First-principles data

Calculations on Sr$_2$Zn$_7$Ga (P$\bar{4}$m2) with r²SCAN yield a partial DOS of Sr 4d states at E$_F$ per eV and Sr atom of 0.82, a partial DOS of Zn 3d states at E$_F$ per eV and Zn atom of 0.008, a partial DOS of Ga 4s states at E$_F$ per eV and Ga atom of 0.053 and a partial DOS of Ga 4p states at E$_F$ per eV and Ga atom of 0.52.